We ran PBEsol on the band of the O-H stretch of OH bonded to Si (one mode per cell) at the reacting site after the step O-H* + HfCl4 → O-HfCl3* + HCl on fully passivated Si(100)-2×1 with one OH on each dimer atom along one side of the row and one H on each along the other (lateral cell size 1.2 nm²) (remark: not checked against measurements; the product may have lower forms) and found that its infrared intensity per cell for polarization perpendicular to the surface is 25 km/mol.
We ran rev-vdW-DF2 on the band of the bend of OH bonded to two Al (the 2nd highest in wavenumber of 3 such; 2 modes per cell) at the reacting site before the step O-H* + HfI4 → O-HfI3* + HI on surface-hydroxylated α-Al2O3(0001) with bridge-bonded OH at an areal density of 15.3 nm⁻² (lateral cell size 1.4 nm²) (remark: not checked against measurements; less sure, as it couples to atoms that were held) and found that its infrared intensity per cell for polarization perpendicular to the surface is 4.0 km/mol.
When the band of the bend of SiH bonded to three Ge (2 modes per cell) at the reacting site before the step Si-H* + SiMe3(NMe2) → Si-SiMe3* + HNMe2 on H/Si0.5Ge0.5(100)-(2×1) with two H per dimer (one on each atom) (lateral cell size 1.2 nm²) is calculated with PBEsol (remark: not checked against measurements; one random arrangement of the alloy; rough, from few k-points), the sum of the two in-plane components of the infrared intensity per cell is 690 km/mol.
We ran r²SCAN+rVV10 on the band of the bend of OH bonded to two Hf (the highest in wavenumber of 3 such; one mode per cell) at the reacting site after the step O-H* + SiMe3(NMe2) → O-SiMe3* + HNMe2 on hydroxylated m-HfO2(001) surface at a bridging OH coverage of 7.6 nm⁻² (lateral cell size 1.1 nm²) (remark: not checked against measurements; the product may have lower forms) and found that its infrared intensity per cell for polarization perpendicular to the surface is 0.2 km/mol.
When the band of the bend of CH bonded to two C and Ru (mixed with the C-C stretch of CH bonded to two C and Ru; the 3rd highest in wavenumber of 5 such; 2 modes per cell) at the reacting site after the step O-H* + RuCp2 → O-Ru(C5H5)* + CpH on α-cristobalite SiO2(101) with 4.9 single silanols per nm² (1.6 nm² cell) is calculated with r²SCAN+rVV10 (remark: not checked against measurements; the product may have lower forms), the infrared intensity per cell for polarization perpendicular to the surface is 3.2 km/mol.
We ran rev-vdW-DF2 on the band of the Ge-O stretch of O bonded to Ge and Hf (mixed with the Hf-O stretch of O bonded to Ge and Hf; one mode per cell) at the reacting site after the step O-H* + Hf(NEtMe)4 → O-Hf(NEtMe)3* + HNEtMe on Ge(100)-(2×1), with one OH and one H on each dimer, and every OH on the same side of the row (1.3 nm² cell) (remark: not checked against measurements; the product may have lower forms) and found that its infrared intensity per cell for polarization perpendicular to the surface is 190 km/mol.
When the band of the rock of NH2 bonded to Si (one mode per cell) at the reacting site after the step N-H* + SiMe3Cl → N-SiMe2Cl* + CH4 on (0001)-oriented β-Si3N4 with 6.0 NH2 and 6.0 NH surface species per nm² (lateral cell size 1.5 nm²) is calculated with HSE06-D3(BJ) (remark: not checked against measurements; the product may have lower forms; less sure, as it couples to atoms that were held), the infrared intensity per cell for polarization perpendicular to the surface is 3.5 km/mol.
We ran r²SCAN+rVV10 on the band of the in-plane vibration of H bonded to three Cu (2 modes per cell) at the reacting site after the step EtSH → SEt* + H* (EtSH dissociates at a bond to H) on clean Cu(111) (lateral cell size 0.9 nm²) (remark: not checked against measurements; the product may have lower forms) and found that its infrared intensity per cell for polarization perpendicular to the surface is 0.0 km/mol.
We ran PBEsol on the band of the skeletal bend at Mo bonded to Cl and four O (mixed with the Zn-O stretch of OH bonded to Mo and Zn; the lower in wavenumber of 2 such; one mode per cell) at the reacting site after the step O-H* + MoO2Cl2 → O-MoO2Cl* + HCl on hydroxylated w-ZnO(0001) with a bridging OH density of 5.6 nm⁻² (lateral cell size 1.1 nm²) (remark: not checked against measurements; the slab has an unscreened polarization field; the product may have lower forms; rough, from few k-points) and found that its sum of the two in-plane components of the infrared intensity per cell is 3.5 km/mol.
When the band of the antisymmetric deformation of CH3 bonded to C (2 modes per cell) at the reacting site before the step Et* + H* → C2H6 (earlier: C2H6 dissociates at a bond to H) on clean Ru(0001) (lateral cell size 1.0 nm²) is calculated with rev-vdW-DF2 (remark: not checked against measurements), the infrared intensity per cell for polarization perpendicular to the surface is 0.7 km/mol.
When the band of the antisymmetric Ge-H stretch of GeH3 bonded to Si (4 modes per cell) at the reacting site after the step Ge2H6(g) → GeH3* + GeH3* (at the two atoms of one dimer (bare Si and bare Si)) on (2×1)-reconstructed Si0.25Ge0.75(001) surface terminated with hydrogen except at the reaction site (lateral cell size 2.5 nm²) is calculated with PBEsol (remark: not checked against measurements; the product may have lower forms), the infrared intensity per cell for polarization perpendicular to the surface is 21 km/mol.
We ran rev-vdW-DF2 on the band of the Si-O stretch of O bonded to two In and Si (one mode per cell) at the reacting site after the step O-H* + SiMe3(NMe2) → O-SiMe3* + HNMe2 on hydroxylated bixbyite In2O3(111), with 3.4 bridging OH per nm² (1.8 nm² cell) (remark: not checked against measurements; the product may have lower forms) and found that its infrared intensity per cell for polarization perpendicular to the surface is 180 km/mol.
We ran r²SCAN+rVV10 on the band of the antisymmetric C-H stretch of CH3 bonded to Si (6 modes per cell) at the reacting site after the step O-H* + SiMe3(NMe2) → O-SiMe3* + HNMe2 on (0001) face of 4H-SiC with each surface silicon capped by a single OH group (lateral cell size 1.0 nm²) (remark: not checked against measurements; an idealized termination; the product may have lower forms) and found that its infrared intensity per cell for polarization perpendicular to the surface is 16 km/mol.
We ran rev-vdW-DF2 on the band of the antisymmetric deformation of NH3 bonded to Al (mixed with the scissor of NH2 bonded to Al; 7 modes per cell) on (3 NH2 + NH3)/AlN(0001) with one adsorbate atop every surface Al (lateral cell size 1.0 nm²) (remark: not checked against measurements; the slab has an unscreened polarization field) and found that its infrared intensity per cell for polarization perpendicular to the surface is 23 km/mol.
When the band of the antisymmetric Mg-F stretch of F bonded to three Mg (mixed with the motion of the slab's own bonds; 15 modes per cell) on fluorinated MgO(111), with 13.1 bridging F per nm² (lateral cell size 0.9 nm²) is calculated with r²SCAN+rVV10 (remark: not checked against measurements), the infrared intensity per cell for polarization perpendicular to the surface is 0.0 km/mol.